First-principles data

- orthorhombic Pb4CaS5 (Immm, no. 71): PBEsol average volume per atom 25.1 A^3/atom
- orthorhombic Pd3Ba2 (Immm, no. 71): MACE-MPA-0 (machine-learned potential) average volume per atom 26.7 A^3/atom
- monoclinic PbY4Ge7 (Cm, no. 8): MACE-MPA-0 (machine-learned potential) average volume per atom 22.9 A^3/atom
- tetragonal ordered Y3Zn0.5Hg1.5In (I4mm, no. 107): r2SCAN average volume per atom 25.4 A^3/atom